With r²SCAN+D4, we obtain for a neutral In vacancy in InAl3P3As (C2) (48-atom cell, from the pure elements) (remark: doubtful: it includes the strain energy of another functional's geometry) an energy of formation of 3.7 eV.
Calculations on the point defect V_Si⁰ in ScCu₆Si₂ (No. 123) (36 atoms/cell) with r2SCAN yield a DOS near E_F (about ±0.4 eV) of 0.353 states/eV per atom.
Calculations on the point defect Pb_Bi in LaBi₂O₄I (No. 123) (1 out of 8) with LDA (remark: doubtful) yield a total magnetic moment per cell of 0.000 μB and a maximum local spin moment of 0.000 μB.
With HSE12s, we obtain for the point defect V_Mn⁰ in dimanganese nitride (Mn₂N) (No. 162) (27 atoms/cell) a total magnetic moment per cell of 58.33 μB and a maximum local spin moment of 3.505 μB.
With PBEsol, we obtain for Pb substituting for Si (site 2 of 2) in CaZrMn4Si4 (P4/mmm) (1 in 16) a lattice constant a of 3.794 Å, a unit-cell parameter c of 10.45 Å, a mean distance between the dopant and its 5 nearest neighbours of 2.590 Å and a relative variation of the volume per atom of 2.271 %.
Calculations on the point defect Zn_Co in CoSi₄ (No. 139) (1 out of 5) with r2SCAN yield a DOS near E_F (about ±0.4 eV) of 0.335 states/eV per atom.
With LAK, we obtain for 1T-niobium(IV) sulfide a computed bandgap of 0.0 eV. In the lab, NbS2 (2H, P63/mmc) shows a band gap of 0 eV (a metal, no gap).
With r²SCAN+SOC, we obtain for the point defect Teᵢ⁰ in CsTe₄ (No. 14) (40-atom cell, Cs-rich growth conditions) (remark: doubtful: it includes the strain energy of another functional's geometry) an energy of formation of 1.5 eV.